Calculated properties

| Crystal | Symmetry | System | Theory | Remark | Result |
|---|---|---|---|---|---|
| YSc3O6 | P21/m | F on O's site, site 2e at 0.12 0.25 0.96 | HSE | - | (1+/0) thermodynamic transition level above the valence band edge 4.23 eV; (1+/0) thermodynamic transition level below the conduction band edge 0.04 eV |
| rock-salt YN | Fm-3m | Hf on Y's site | HSE | further charges may be stable | (1+/0) thermodynamic transition level above the valence band edge 1.10 eV; (1+/0) thermodynamic transition level below the conduction band edge 0.00 eV |
| inverse spinel O4SnZn2 | P4122, No. 91 | O vacancy (V_{O}), site 8d at 0.01 0.26 0.76 | DD-RSH-CAM | further charges may be stable | (2+/1+) thermodynamic transition level above the valence band edge 3.43 eV; (2+/1+) thermodynamic transition level below the conduction band edge 1.38 eV; (1+/0) thermodynamic transition level above the valence band edge 3.52 eV; (1+/0) thermodynamic transition level below the conduction band edge 1.29 eV |
| monoclinic InN3O9 | Cc, No. 9 | F replacing O (F_{O}), site 4a at 0.04 0.33 0.81 | DD-RSH-CAM | - | (1+/0) thermodynamic transition level above the valence band edge 3.80 eV; (1+/0) thermodynamic transition level below the conduction band edge 5.31 eV; (0/1−) thermodynamic transition level above the valence band edge 5.10 eV; (0/1−) thermodynamic transition level below the conduction band edge 4.01 eV |